Simulation summary

Within TASK, V_Si near the interface of 4H-SiC with SiO2 on both polar c-plane faces (Si-terminated (0001) 4H-SiC/SiO2 interface 1, site 5.8 Å from it on the 4H-SiC side, bonded to 4 C) (remark: one site in one model; a metastable level in HSE06; the defect moves or rebonds away from this site; the same calculation in HSE06 missed its lab check) is found to have a 0/-1 trap level above the valence band edge of 4H-SiC of 1.46 eV.